{"compound": "VScMg2O6", "space_group": "R3", "method": "DSH", "theoretical direct gap E_g,dir [eV]": 5.005}